DFT results

Bi5SbTe9 (Cm), two-dimensional crystal, 2 layers by r2SCAN+D3(BJ) (remark: doubtful) -> IP 5.17 eV
Bi2Se3 (Pnma), (010) facet, 8.2 Å film by LDA -> IP 5.44 eV